Task: estimate the PET-OMat-S (machine-learned potential) result for tetragonal LaPdP (No. 109).
Answer: G<sub>VRH</sub> 35.31 GPa, Hill-averaged Young's modulus 94.73 GPa, elastic stiffness constant C<sub>11</sub> 143.3 GPa, elastic stiffness constant C<sub>12</sub> 76.03 GPa, elastic stiffness constant C<sub>13</sub> 73.81 GPa and elastic stiffness constant C<sub>33</sub> 163.8 GPa

Q: What does DFT-r2SCAN give for rhombohedral Hf<sub>2</sub>Cr<sub>3</sub>Mn (No. 166) (+2.4% uniaxial strain along [11-20])?
A: The density of states within about 0.2 eV of the Fermi energy is 0.582 states/eV per atom, the total energy per atom referenced to zero strain is 5.320 meV per atom and the tension-positive uniaxial stress is 4.951 GPa.

Task: estimate the DFT (LDA) result for trigonal Al<sub>6</sub>PAs<sub>3</sub>Sb<sub>2</sub> (No. 156) (remark: doubtful: it includes the strain energy of another functional's geometry).
Answer: formation energy from the elements -0.4 eV/atom

Q: What does DFT-HSE06 give for tetragonal CaRuCuSi<sub>2</sub> (No. 119)?
A: The average volume per atom is 16 Å³/atom.

Task: estimate the DFT-PBEsol result for rhombohedral InCu<sub>3</sub>O<sub>2</sub> (No. 166) (at 5 GPa).
Answer: average volume per atom 14 Å³/atom

Task: estimate the DFT-r2SCAN result for tetragonal BaTa<sub>2</sub>P<sub>2</sub> (No. 139).
Answer: density ρ 8.439 g/cc, mean nearest-neighbour distance 2.724 Å, lattice parameter a 3.992 Å, lattice constant c 13.86 Å and avg. NN distance at the Ta site (8 neighbors) 2.691 Å

Task: estimate the DFT-r2SCAN result for VCr3SeS5 (P1) (remark: not the ground state).
Answer: average volume per atom 18 Å³/atom

Task: estimate the DFT-r2SCAN result for orthorhombic SnSi<sub>5</sub> (No. 44).
Answer: average volume per atom 22 Å³/atom

Task: estimate the TM result for hR24-tungsten triboride (No. 166).
Answer: density of states within about 0.2 eV of the Fermi energy 0.099 states/eV per atom

Q: What does DFT-PBEsol give for CaLaPt2Zn2 (P-3m1) (remark: doubtful)?
A: The density of states within about 0.2 eV of the Fermi energy is 0.540 states/eV per atom.

Q: What does DFT-r2SCAN give for cubic IrCd<sub>2</sub> (No. 225)?
A: The formation energy from the elements is 0.3 eV/atom.

Q: What does PBEsol0 give for cubic Ba<sub>2</sub>ZrPbO<sub>6</sub> (No. 225) (+0.5% uniaxial strain along [111])?
A: The calculated band gap E<sub>g</sub> is 4.5 eV.

Q: What does DFT-r2SCAN give for orthorhombic La<sub>3</sub>YAs<sub>4</sub> (No. 65) (on the lattice of La3YSb4)?
A: The mean nearest-neighbour distance is 3.214 Å and the avg. NN distance at the As site (6 neighbors) is 3.239 Å.

Task: estimate the MGGAC result for baddeleyite titania (+3% biaxial strain in the (001) plane, other dimensions held).
Answer: calculated smallest valence-to-conduction band gap at the same k-point 3.015 eV
In the lab, unstrained TiO2 (anatase, I41/amd) shows a smallest direct gap of 3.5 eV.

Task: estimate the r2SCAN+rVV10 result for LaLu2Ga2 (I4/mmm).
Answer: average volume per atom 26 Å³/atom

Task: estimate the OFR2 result for cubic MgScCu<sub>4</sub> (No. 216) (+1% uniaxial strain along [111]).
Answer: density of states within about 0.2 eV of the Fermi energy 0.517 states/eV per atom, total energy per atom referenced to zero strain 0.511 meV per atom and tension-positive uniaxial stress 1.823 GPa